First-principles data

At the rev-vdW-DF2 level, W in place of one Si atom in the top plane of the Co/Si-terminated CoSi(100) surface (remark: this method missed its lab check on pure metals; the clean slab may be magnetic) shows a substitution energy of W for Si relative to bulk W and bulk Si of 2.26 eV.

According to r2SCAN on r2SCAN+rVV10 geometries, intact adsorbed iPrOH on Mo(110)-(2×1) with 0.5 ML of O in threefold hollow sites (coverage 0.89 per nm²) has a work function after adsorption of 4.04 eV.

According to PBEsol ΔSCF on r2SCAN+rVV10 geometries, a surface O atom (bonded to H and Al, and to Ga of the adsorbate; level with the adsorbate-free surface's top heavy atom) beside intact adsorbed GaMe3 on amorphous Al₂O₃ with 7.2 OH groups/nm² (coverage 0.90 per nm²) (remark: its lab check passed, but had no case like this; one small patch, and a learned potential made the glass; the surface is metastable, as it has a lower form; a bond of the surface opens) has a BE(O 1s) relative to E_vac of the surface prior to adsorption (single-line experimental calibration) of 536.99 eV and a ΔBE(O 1s) vs. the substrate peak of 0.95 eV.

At the r2SCAN with HSE06 band edges level, a Mo substitutional on Sc (MoSc) in cubic Sc₂O₃ (on the 8a site with 6 O neighbours at a mean 2.12 Å) (remark: less sure for a partly filled d or f shell; the host's gap may be too narrow) shows a (0/−1) level relative to the valence band maximum of 5.26 eV and a (0/−1) level's depth below the conduction band minimum of 0.43 eV.

According to ωB97X-D3(BJ), an intermediate of the gas-phase silylation Pt(MeCp)(CH3)3 + SiH2Cl2 → Pt(SiHCl2)(MeCp)(CH3)2 + CH4 (singlet, whose only reacting bonds are the old Pt-C and the new Pt-Si) has a H–C distance (bond formed in the reaction) of 2.11 Å and a Mayer bond order of the H–C bond formed in the reaction of 0.07.

At the HSE06 on r2SCAN geometries level, F-43m GaAs containing 8.1×10²⁰ cm⁻³ of Ge_Ga defects (3.7% of Ga sites) (periodic array of neutral dopants, at the undoped r2SCAN lattice, no spin-orbit coupling) (remark: this method missed its lab check) shows a computed ΔEg (undoped host, same electron density, jellium background) of -0.040 eV, an optical bandgap increase of the undoped host with as many excess electrons in a homogeneous neutralizing background of 0.783 eV, an optical effective mass for the same electron doping modelled by a uniform neutralising background instead of dopants of 0.202 m_0 and a bare plasma frequency ωp of the dopant-free host with equally many electrons in jellium of 2.36 eV.

At the DFT (r2SCAN) level, a P substitutional on Al (PAl) in Al₇BN₈ (Cm, no. 8) (an ordered alloy, on the 4b site with 4 N neighbours at a mean 1.88 Å) (remark: this charge state isn't settled) shows a net atomic charge of P from Bader analysis, defect charge state +2 of 3.55 e, a net atomic charge of P from Bader analysis, defect charge state 0 of 2.00 e and a net atomic charge of P from Bader analysis, defect charge state -2 of 0.50 e.

At the binary-encounter-Bethe (BEB) theory on Hartree-Fock orbitals with an ωB97M-V threshold level, gaseous BF3(thf) (name: trifluoro(tetrahydrofuran)boron) (remark: not checked against measurements) shows an electron-impact total ionization cross section (TICS) at 100 eV of 14.3 Å², an electron-impact total ionization cross section (TICS) at 200 eV of 12.4 Å², an electron-impact total ionization cross section (TICS) at 500 eV of 7.84 Å² and an electron-impact total ionization cross section (TICS) at 1000 eV of 4.90 Å².

At the hybrid DFT (HSE06) level, near-interface H interstitial in SiO₂/Si(110) (0.0 Å into the Si from interface 2, bonded to 1 O at charge +1, bonded to 1 Si at charge -1) (remark: one site in one model; a metastable level; this method missed its lab check) shows a Fermi energy relative to the Si VBM at which charge states 0 and -1 are equally stable of 0.56 eV, a trap depth below the Si conduction band, 0/-1 transition of 0.56 eV, a (0/-1) charge transition level above the a-SiO₂ VBM of 4.16 eV and a depth of the (0/-1) defect level below the conduction band edge of amorphous SiO₂ of 3.31 eV.

At the DFT (r2SCAN) level, vacancy-mediated Ni diffusion in HfN (Fm-3m, no. 225) (on N's site, paired with a vacancy of N) (remark: not checked against measurements) shows a solute–vacancy binding energy (positive = attractive) of 0.09 eV.

At the r2SCAN+rVV10//rev-vdW-DF2 level, incoming H atom adsorbed on Ru(0001) with 5.9 C₂H₅ per nm² already on the surface (1.02 nm² cell) (remark: the same calculation in rev-vdW-DF2 missed its lab check on clean surfaces) shows a ΔEf (vs. H₂(g)) of -0.70 eV and a shift in adsorption energy vs. the clean surface (positive if weaker) of 0.03 eV.

According to r2SCAN+rVV10, wurtzite AlN alloyed with Gd at 8.33% of the cation sites ((0001) film at +2% biaxial strain, one quasi-random Al44Gd4N48 cell) (remark: this method missed its lab check) has an εxx^∞ (x ⊥ c) of 4.57 and a high-frequency dielectric constant parallel to the c axis of 4.70.

At the LAK + Boltzmann transport with a constant relaxation time level, Chevrel phase InMo₆Se₈ (R-3, no. 148) (r2SCAN structure) (remark: the same calculation in r2SCAN missed its lab check on Hall coefficients for a constant mean free path; a component's sign depends on the scattering that is assumed) shows an ordinary RH (B ∥ a, B → 0, 295 K) of -10.3 ×10⁻¹⁰ m³/C, a normal Hall coefficient at 295 K in a weak magnetic field parallel to c (negative for n-type conduction) of -6.85 ×10⁻¹⁰ m³/C and an orientationally averaged weak-field ordinary Hall coefficient at 295 K of -9.14 ×10⁻¹⁰ m³/C.

At the ωB97X-D3(BJ) level, gaseous SnMe(NMe2)3 (name: tris(dimethylamido)(methyl)tin) shows a Hirshfeld partial charge on tin of 0.63 e, a Hirshfeld (stockholder) charge of the coordinated methyl group of -0.08 e and a Hirshfeld fragment charge of each dimethylamide ligand of -0.18 e.

According to PW6B95-D3(BJ)//ωB97X-D3(BJ), the prereaction complex for the ligand exchange MoCl₄(g) + SiH(CH₃)₃(g) → MoHCl₃(g) + SiCl(CH₃)₃(g) (triplet) (remark: not checked against measurements) has a H_rel (298 K, separated reactants as zero) of -41.5 kJ/mol.

At the PBEsol (partly with r2SCAN force constants) + T-matrix and Boltzmann transport level, a Mo interstitial (Moᵢ) in C (Fd-3m, no. 227) (neutral) (remark: the same calculation in r2SCAN missed its lab check; from a small supercell, whose images affect the defect strongly) shows a critical defect density nc for a 10% loss of lattice thermal conductivity (LTC) at 300 K of 8.9e+17 per cm³ and a critical defect density nc for a 50% loss of lattice thermal conductivity (LTC) at 300 K of 1.3e+19 per cm³.

At the HISS level, N on O's site in amorphous In-Ga-Zn oxide (In:Ga:Zn = 2:1:1) (remark: a learned potential made the glass; not checked against measurements, and a related check on crystals missed) shows a SD of the (+1/-1) CTL over sites of 0.28 eV and a site-to-site spread (1σ) in the (+1/-1) defect level position above Ev of 0.30 eV.

At the DFT (r2SCAN) level, an O atom (bonded to 2 In and 1 Ga; 3.38 Å from the defect) at interstitial H (charge -1; as H on metal; nearest metals In at 1.8 Å, In at 2.0 Å, Ga at 2.8 Å, In at 3.0 Å and Ga at 3.1 Å) in amorphous In-Ga-O with In:Ga = 3:1 (remark: such values missed their lab check; a learned potential made the glass; usually not the lowest form at this charge) shows a ¹⁷O C_Q of 3.94 MHz and an EFG asymmetry parameter η of 0.57.

At the LAK + Boltzmann transport with a constant mean free path level, SrNiGe (Pnma, no. 62) (r2SCAN structure, axes b < a < c) (remark: the same calculation in r2SCAN missed its lab check; so anisotropic that a polycrystal's value can lie far from the mean) shows an ordinary RH (B ∥ a, B → 0, 295 K) of -2.74 ×10⁻¹⁰ m³/C, an initial slope dρ_H/dB of the ordinary Hall resistivity for B ∥ b at 295 K (negative if electron-like) of -2.77 ×10⁻¹⁰ m³/C, a normal Hall coefficient at 295 K in a weak magnetic field parallel to c (negative for n-type conduction) of -5.06 ×10⁻¹⁰ m³/C and an orientationally averaged weak-field ordinary Hall coefficient at 295 K of -3.52 ×10⁻¹⁰ m³/C.

According to RPBE at r2SCAN's lattice, a defect pair of a B substitutional on C and an O interstitial (B_C–Oᵢ) in 4H-SiC (4H polytype, charge +1, Cs symmetry) has a boron–oxygen bond distance in the defect center of 1.391 Å.

According to DFT (r2SCAN), Si vacancy in CaSi (Cmcm) (remark: not checked against measurements; a lower path may exist; uses lower magnetic states in which it wasn't relaxed) has a migration volume along b of 20.2 Å³, a ν0 (Vineyard), b-axis hop of 52 THz and a modulus of the imaginary phonon frequency at the saddle-point configuration, jump along [010] of 3.9 THz.

According to RPBE//r2SCAN+rVV10, the etch step HCl(g) → Cl (on 2 In) + H (on 1 O) (HCl splitting its H-Cl bond, starting over In and O) on bare (111)-oriented bixbyite In₂O₃ surface (1.78 nm² cell) (remark: not checked against measurements) has a product energy relative to the separated reactants of -1.88 eV.

According to r2SCAN on HSE06 geometries, a Zr substitutional on Si (ZrSi) in alpha-quartz SiO₂ (P3₂21, no. 154) (charge -1, spin 1/2, about C2 symmetry, nucleus: O with 1 Si at 1.58 Å and 1 Zr at 2.00 Å, 2.0 Å from the atom with the most spin, mean of 2 alike) (remark: a lower, rearranged state exists; in a test radical the isotropic part was over 25% off the all-electron value) has a ¹⁷O A_iso of -6.47 MHz and a uniaxial hyperfine constant b of the oxygen-17 nucleus (A∥ = a + 2b) of -4.37 MHz.

At the r2SCAN ΔSCF on r2SCAN+rVV10 geometries level, a Cl atom (bonded to Hf of the surface) of reacted MoO2Cl2 (split into ClMoO2 (on Hf and O) and Cl (on Hf)) on bare m-HfO₂(001) surface (coverage 0.95 per nm²) (remark: its lab check passed, but had no case like this; the surface is metastable, as it has a lower form; other products may be lower) shows a BE(Cl 2p3/2) relative to E_vac of the surface prior to adsorption (single-line experimental calibration) of 203.53 eV.